First-principles data

Crystal; System; Method; Remark; Carbon 1s core-level shift (CLS) vs. the C atom with 3 H and one Si as nearest neighbours in the free SiMe2(NMe2)2 molecule [eV]
amorphous SiO2 with 4.1 OH per nm²; "C atom (in C4H12NSi; bonded to 3 H and Si; one of 2 alike) of the adsorbed product of the step O-H* + SiMe2(NMe2)2 → O-SiMe2(NMe2)* + HNMe2, coverage 0.69 per nm²"; PBEsol ΔSCF on r²SCAN+rVV10 geometries; "not checked against measurements; one small patch, and a learned potential made the glass; the surface is metastable, as it has a lower form; the product may have lower forms"; 0.36